Compound  Space group  System  Theory  Result
PtBrCl  P$\bar{1}$  compare: mixture  PBE against the same mixture  energy in PBE above the mixture of its competing phases 6 meV per atom
BaCuO2Br  Cmcm  -  r2SCANh  calculated band gap 2.23 eV